DFT results

[r²SCAN] Sc3HfCu2 in P4/mmm, neutral Sc vacancy (8-fold site), 24-atom cell: density of states within about 0.4 eV of the Fermi level = 0.915 states/eV per atom
[r2SCAN+SOC] Zr2Ni2Si3 in P21/m, Hf substituting for Zr (9-fold site), 1 in 8: density of states within about 0.4 eV of the Fermi level = 0.426 states/eV per atom
[r2SCAN-L] rhombohedral Ag4Pt3 in R3, neutral N(i) center, 28-atom cell: density of states within about 0.4 eV of the Fermi level = 0.496 states/eV per atom
[optB88-vdW] tetragonal AlPd5Nb in P4/mmm: density of states within about 0.4 eV of the Fermi level = 0.492 states/eV per atom